Computed values

rev-vdW-DF2 gives the band of the Si-H stretch of SiH3 bonded to Ge (one mode per cell) at the reacting site before the step SiH3* → SiH* + H2(g) (at two bonded surface atoms (Ge-SiH3 and Ge-H)) on otherwise hydrogen-covered silicon (110) face (1.3 nm² cell) a mean length of the stretching bonds of 1.491 Å.